Simulation summary

Task: estimate the r2SCAN meta-GGA result for ZrHfCN [Cm] ((010)-plane biaxial strain: +3%).
Answer: maximum distance from Zr to its first-shell neighbors 2.415 Å and out-of-plane strain ε$_{⊥}$ for the (010) orientation -1.414 %